Calculated properties

We ran DFT (r2SCAN) on Cs2PuBrCl5 (Cm) (remark: doubtful: it includes the strain energy of another functional's geometry) and found that its mixing energy relative to Cs2PuCl6 and Cs2PuBr6 in the P-3m1 structure is 2.336 meV per atom.